First-principles data

Q: What does HISS give for an Au dopant on a Ga site in wurtzite gallium(III) nitride (total magnetization (μB): 2 for q = 0, 1 for q = -1) (remark: such barriers missed their lab check, and real ones can be far lower)?
A: The Marcus barrier height for electron trapping at the defect with charge 0 is 1.62 eV and the Marcus barrier for hole capture in charge state -1 is 0.89 eV.

Q: What does LAK on r2SCAN geometries give for 4H-SiC (P63mc) with P on 2.78% of the Si sites (1.3×10²¹ cm⁻³) (periodic array of neutral dopants, site beside 4 C (quasi-cubic), at the undoped r2SCAN lattice, site symmetry 3m, no spin-orbit coupling) (remark: the same calculation in HSE06 missed its lab check; another form is close in energy, and other methods may prefer it)?
A: The computed Eg(doped) − Eg(undoped), taken between host-like band edges is -0.044 eV.

Task: estimate the r2SCAN result for a Zn atom (neighbours O at 1.97, 1.99 and 2.00 Å; H at 1.63 Å; nearest metal Zn at 2.71 Å; 1.63 Å from the defect) at an O vacancy holding two H (charge +1; as two H on metals; the missing O was bonded to 1 Ga and 3 Zn; nearest metals Zn at 1.8 Å, Zn at 1.9 Å, Zn at 2.6 Å, Ga at 3.1 Å and In at 3.4 Å) in am-InGaZnO4 (remark: a learned potential made the glass; the structure isn't a minimum in HSE06; this form is never the stable one in HSE06).
Answer: l = 0 component of the spin population in the atom's PAW augmentation sphere 0.008 electrons, p-orbital spin population in the atom's PAW sphere 0.013 electrons and d-projected spin population within the atomic PAW sphere 0.005 electrons

Q: What does optB88-vdW//rev-vdW-DF2 give for the reaction SiI* → I* + Si* on Si-terminated ZrSi2(021) (axes c < a < b) (remark: not checked against measurements)?
A: The ΔE of reaction with adsorbates at infinite separation is -0.57 eV.

Task: estimate the r2SCAN result for an O vacancy with added 2 H near the interface of amorphous HfO2 on amorphous InGaZn4O7 (1.8 Å into the amorphous InGaZn4O7 from interface 1) (remark: one site in one model; a lower structure may be missing; the passivant doesn't stay bonded at the defect; binding against interstitial H probably comes from the glass's unlike sites, not an attraction; not checked against measurements).
Answer: binding energy (positive if bound) relative to 2 separate atoms of interstitial H 5.8 Å into the amorphous InGaZn4O7, Fermi level at mid-gap of amorphous InGaZn4O7 0.79 eV

Q: What does r2SCAN molecular dynamics give for one impact of a neutral 5 eV H atom on Si(100)-(2×1), with one Br on each dimer atom (incident along the normal, aimed at a point 0.1 Å from the highest Si atom, on a line that passes 0.77 Å from Br 2.1 Å above the top and 0.10 Å from Si at the top, slab at 0 K, depths below the host's highest atom, negative above it) (remark: the total energy wasn't well conserved; one trajectory, not a mean)?
A: The instantaneous slab kinetic energy (t = 0.3 fs) is 0.00 eV, the instantaneous slab kinetic energy (t = 2.3 fs) is 0.00 eV, the instantaneous slab kinetic energy (t = 4.4 fs) is 0.00 eV, the instantaneous slab kinetic energy (t = 6.4 fs) is 0.00 eV, the instantaneous slab kinetic energy (t = 8.9 fs) is 0.07 eV and the instantaneous slab kinetic energy (t = 11.1 fs) is 0.14 eV.

Task: estimate the rev-vdW-DF2 result for cubic copper(I) nitride (remark: not checked against measurements).
Answer: Gibbs formation energy at 200 °C under 1 bar N2, from solid Cu, harmonic phonons 0.349 eV/atom, Gibbs formation energy at 300 °C under 1 bar N2, from solid Cu, harmonic phonons 0.366 eV/atom and Gibbs formation energy at 400 °C under 1 bar N2, from solid Cu, harmonic phonons 0.384 eV/atom

Task: estimate the LAK result for Y5S7 (space group C2/m) (r2SCAN-optimized geometry with lattice parameters b < c < a).
Answer: mean Fermi velocity vF 5.93 ×10⁵ m/s